DFT results

Compound	System	Theory	Remark	Result
wurtzite AlN co-doped with Li (4.17% of cation sites) and P (4.17% of cation sites)	unstressed, one Al₄₄Li₂P₂N₄₈ SQS, +P to −P along the lowest unconstrained path located, 48 f.u. switched	DFT-PBEsol	not checked against measurements	ΔE_sw (switching barrier) 82.0 meV per formula unit
polar o-ZrO₂ with 6.25% of the cations replaced by Tm and 1.56% of the O sites left vacant as compensation	cell relaxed to zero stress, single Zr₃₀Tm₂O₆₃ SQS, all units switched together through Pbcm, oxygen penetrating the cation planes	DFT (r2SCAN)	not checked against measurements	ΔE_sw (switching barrier) 146.0 meV per formula unit; energy of the switched state referenced to the as-built state, dopants staying on the same sites 2.3 meV per formula unit; P_s = ΔP/2 along the c axis 67.7 μC/cm2
polar o-HfO₂ with 12.5% of the cations replaced by Ti	film orientation (001), biaxial strain 0%, one Hf₂₈Ti₄O₆₄ SQS, switching path: uniform, via Pbcm, oxygen through the cation planes	DFT (LDA)	not checked against measurements	ΔE_sw (switching barrier) 134.7 meV per formula unit; energy of the switched state referenced to the as-built state, dopants staying on the same sites 0.0 meV per formula unit; P_s = ΔP/2 along the c axis 67.7 μC/cm2
wurtzite GaN co-doped with Li (8.33% of cation sites) and Ta (8.33% of cation sites)	unstressed, one Ga₄₀Li₄Ta₄N₄₈ SQS, +P to −P along the lowest unconstrained path located, 48 f.u. switched	DFT (LDA)	not checked against measurements	ΔE_sw (switching barrier) 84.4 meV per formula unit
AlN in the wurtzite structure with 12.5% Mg and 12.5% Hf cation substitution in the form of all-dopant cation columns along the c direction	zero stress, Al₃₆Mg₆Hf₆N₄₈ supercell, lowest-energy unconstrained polarization switching path found for 48 formula units	DFT (LDA)	not checked against measurements	ΔE_sw (switching barrier) 73.5 meV per formula unit
wurtzite ZnO co-doped with Na (4.17% of cation sites) and B (4.17% of cation sites)	zero stress, single Zn₄₄Na₂B₂O₄₈ SQS, homogeneous polarization switching via the nonpolar h-BN-like phase	r2SCAN+rVV10	not checked against measurements	ΔE_sw (switching barrier) 125.4 meV per formula unit; energy of the switched state referenced to the as-built state, dopants staying on the same sites -0.1 meV per formula unit; P_s = ΔP/2 along the c axis 87.4 μC/cm2
polar o-ZrO₂ with 6.25% of the cations replaced by Nd and 1.56% of the O sites left vacant as compensation	film orientation (111), biaxial strain -2%, one Zr₃₀Nd₂O₆₃ SQS, switching path: uniform, via Pbcm, oxygen through the cation planes	DFT-PBEsol	not checked against measurements	ΔE_sw (switching barrier) 118.4 meV per formula unit; energy of the switched state referenced to the as-built state, dopants staying on the same sites 10.8 meV per formula unit; P_s = ΔP/2 along the c axis 65.5 μC/cm2
zinc-doped wurtzite BeO (4.17% of cation sites)	zero stress, single Be₄₆Zn₂O₄₈ SQS, homogeneous polarization switching via the nonpolar h-BN-like phase	DFT-PBEsol	not checked against measurements	ΔE_sw (switching barrier) 290.5 meV per formula unit; energy of the switched state referenced to the as-built state, dopants staying on the same sites 0.0 meV per formula unit
wurtzite AlN co-doped with Li (4.17% of cation sites) and Hf (8.33% of cation sites)	zero stress, single Al₄₂Hf₄Li₂N₄₈ SQS, homogeneous polarization switching via the nonpolar h-BN-like phase	DFT (LDA)	not checked against measurements	ΔE_sw (switching barrier) 126.5 meV per formula unit; energy of the switched state referenced to the as-built state, dopants staying on the same sites -0.1 meV per formula unit; P_s = ΔP/2 along the c axis 128.8 μC/cm2
ferroelectric Pca21-phase Hf₀.₅Zr₀.₅O₂ with uncompensated V_O (1.56% of O sites)	(001) epitaxial film, biaxial strain of 0%, alloy modelled by one Hf₁₆Zr₁₆O₆₃ SQS, spatially uniform switching via a tetragonal structure	r2SCAN+rVV10	not checked against measurements	ΔE_sw (switching barrier) 63.3 meV per formula unit; energy of the switched state referenced to the as-built state, dopants staying on the same sites -0.2 meV per formula unit; P_s = ΔP/2 along the c axis 54.8 μC/cm2
polar o-HfO₂ with 6.25% of the cations replaced by Ba and 3.12% of the O sites left vacant as compensation	(001) film, ε_xx = ε_yy = +2%, single SQS cell (Hf₃₀Ba₂O₆₂), lowest unconstrained switching pathway found, 32 f.u. switched	DFT (r2SCAN)	not checked against measurements	ΔE_sw (switching barrier) 24.1 meV per formula unit
Si-substituted wurtzite AlN (cation-site fraction 6.25%) with compensating cation vacancies (cation-site fraction 2.08%)	(0001) film with ε_xx = ε_yy = -2% in the film plane, one Al₄₄Si₃N₄₈ SQS supercell, all dipoles reversed together via the layered hexagonal structure	r2SCAN+rVV10	not checked against measurements	ΔE_sw (switching barrier) 557.7 meV per formula unit; energy of the switched state referenced to the as-built state, dopants staying on the same sites -0.2 meV per formula unit; P_s = ΔP/2 along the c axis 146.4 μC/cm2
wurtzite GaN with Be on 4.17% of the cation sites and Sn on 4.17% of the cation sites	stress-free, one quasi-random Ga44Be2Sn2N48 cell, uniform polarization reversal through the layered hexagonal structure	DFT (LDA)	not checked against measurements	ΔE_sw (switching barrier) 463.0 meV per formula unit; energy of the switched state referenced to the as-built state, dopants staying on the same sites 0.0 meV per formula unit; P_s = ΔP/2 along the c axis 136.5 μC/cm2
wurtzite AlN co-doped with Mg (8.33% of cation sites) and Ge (8.33% of cation sites)	unstressed, one Al₄₀Mg₄Ge₄N₄₈ SQS, +P to −P along the lowest unconstrained path located, 48 f.u. switched	DFT-PBEsol	not checked against measurements	ΔE_sw (switching barrier) 85.3 meV per formula unit
polar orthorhombic (Pca21) HfO₂ with Ba on 3.12% of the cation sites and W on 3.12% of the cation sites	cell relaxed to zero stress, single Hf₃₀BaWO₆₄ SQS, all units switched together through Pbcm, oxygen penetrating the cation planes	DFT-PBEsol	not checked against measurements	ΔE_sw (switching barrier) 149.6 meV per formula unit; energy of the switched state referenced to the as-built state, dopants staying on the same sites 1.0 meV per formula unit; P_s = ΔP/2 along the c axis 68.0 μC/cm2
wurtzite AlN co-doped with Be (12.5% of cation sites) and Sn (12.5% of cation sites)	unstressed, one Al₃₆Be₆Sn₆N₄₈ SQS, +P to −P along the lowest unconstrained path located, 48 f.u. switched	DFT (LDA)	not checked against measurements	ΔE_sw (switching barrier) 75.2 meV per formula unit